Task: estimate the r2SCAN result for Pd3IrTi8 (P4/mmm).
Answer: electrons per atom (filled shells, Ti 3d) 2.9, band centre from the Fermi level (filled shells, Ti 3d) -1.62 eV, electrons per atom (filled shells, Ir 5d) 8.0, band centre from the Fermi level (filled shells, Ir 5d) -3.71 eV, electrons per atom (filled shells, Pd 4d) 9.2 and band centre from the Fermi level (filled shells, Pd 4d) -4.11 eV